Task: estimate the optB86b-vdW result for Hf3TiCr2Si4 in Amm2 (remark: doubtful: it includes the strain energy of another functional's geometry).
Answer: ΔE_mix vs. P4/mbm Hf2CrSi2 and P4/mbm Ti2CrSi2 7.572 meV/atom